DFT results

TaF<sub>5</sub> on Al-terminated Al<sub>3</sub>Ta(110) with a preadsorbed CH<sub>3</sub> density of 7.2 × 10¹⁴ cm⁻², A = 1.4 nm²
functional: rev-vdW-DF2
remark: an adsorbed state may be short-lived; the layer has a lower arrangement that the search missed
minimum bond length from adsorbed-species tantalum to surface aluminum: 2.89 angstrom
shortest bond between an Ta atom of the adsorbate and an Ta atom of the surface: 2.96 angstrom
minimum bond length from adsorbed-species fluorine to surface aluminum: 1.80 angstrom
largest Ta-F bond length inside the adsorbate: 2.19 angstrom